First-principles data

Q: What does r2SCAN meta-GGA give for CdO in R3m?
A: The nearest-neighbour bond length d(Cd–O) is 2.19 Å.

Q: What does r2SCAN+rVV10 give for Na₂AgICl₆ in P1, triclinic?
A: The nearest-neighbour bond length d(Ag–Cl) is 2.45 Å, the nearest-neighbour bond length d(I–Cl) is 2.48 Å and the nearest-neighbour bond length d(Na–Cl) is 2.63 Å.

Q: What does r2SCAN meta-GGA give for Y3Au4 in R-3?
A: The nearest-neighbour bond length d(Y–Au) is 2.89 Å and the shortest Au–Au distance is 2.99 Å.

Q: What does r2SCAN+rVV10 give for LaSbTe in I4/mmm?
A: The shortest Sb–Sb distance is 3.10 Å and the nearest-neighbour bond length d(La–Te) is 3.24 Å.

Q: What does r2SCAN meta-GGA give for the Hf-Zr-Fe-Ni compound HfZrFeNi in F4̄3m, cubic?
A: The nearest-neighbour bond length d(Hf–Fe) is 2.76 Å, the nearest-neighbour bond length d(Zr–Fe) is 2.76 Å and the nearest-neighbour bond length d(Zr–Ni) is 2.76 Å.

Task: estimate the r2SCAN meta-GGA result for CeTeO₅ in C2/c, monoclinic.
Answer: nearest-neighbour bond length d(Te–O) 1.88 Å and nearest-neighbour bond length d(Ce–O) 2.12 Å

Q: What does r2SCAN meta-GGA give for ZrCoSi₂ (zirconium cobalt silicide) in Immm, orthorhombic?
A: The nearest-neighbour bond length d(Co–Si) is 2.20 Å, the nearest-neighbour bond length d(Zr–Si) is 2.72 Å and the nearest-neighbour bond length d(Zr–Co) is 2.91 Å.

Q: What does r2SCAN+rVV10 give for ordered YInSe₀.₅S₁.₅ in P3m1, trigonal?
A: The nearest-neighbour bond length d(Y–S) is 2.73 Å, the nearest-neighbour bond length d(Y–Se) is 2.86 Å, the nearest-neighbour bond length d(In–S) is 3.15 Å and the nearest-neighbour bond length d(In–Se) is 3.18 Å.

Task: estimate the r2SCAN meta-GGA result for the Sc-Ag-Ga compound Sc₂Ag₂Ga₃ in Cmcm, orthorhombic.
Answer: shortest Ga–Ga distance 2.37 Å, nearest-neighbour bond length d(Ag–Ga) 2.54 Å and nearest-neighbour bond length d(Sc–Ga) 2.90 Å

Q: What does r2SCAN+rVV10 give for RbNa₂AcBr₆ (rubidium sodium actinium bromide) in R3, rhombohedral?
A: The nearest-neighbour bond length d(Na–Br) is 2.89 Å, the nearest-neighbour bond length d(Ac–Br) is 3.05 Å and the nearest-neighbour bond length d(Rb–Br) is 3.32 Å.

Q: What does r2SCAN+U give for FeSc₂TiO₆ (iron scandium titanium oxide) in P1, triclinic?
A: The nearest-neighbour bond length d(Ti–O) is 1.90 Å, the nearest-neighbour bond length d(Fe–O) is 2.00 Å and the nearest-neighbour bond length d(Sc–O) is 2.03 Å.

Q: What does r2SCAN meta-GGA give for Sc₂V₄Cu₃C₃ (scandium vanadium copper carbide) in C2/c, monoclinic?
A: The nearest-neighbour bond length d(V–C) is 1.97 Å, the nearest-neighbour bond length d(Sc–C) is 2.31 Å and the shortest Cu–Cu distance is 2.58 Å.

Q: What does r2SCAN meta-GGA give for Ti3Nb2B6 in Cmmm?
A: The shortest B–B distance is 1.75 Å, the nearest-neighbour bond length d(Ti–B) is 2.33 Å and the nearest-neighbour bond length d(Nb–B) is 2.38 Å.

Task: estimate the r2SCAN+rVV10 result for ThIBr in P2₁/m, monoclinic.
Answer: nearest-neighbour bond length d(Th–Br) 3.03 Å and nearest-neighbour bond length d(Th–I) 3.21 Å

Task: estimate the r2SCAN+U result for CuFeIrO6 in P-31c.
Answer: nearest-neighbour bond length d(Ir–O) 1.92 Å, nearest-neighbour bond length d(Fe–O) 1.96 Å and nearest-neighbour bond length d(Cu–O) 2.03 Å

Task: estimate the r2SCAN meta-GGA result for Pd6AuBi in Fm-3m.
Answer: nearest-neighbour bond length d(Pd–Au) 2.85 Å and nearest-neighbour bond length d(Pd–Bi) 2.85 Å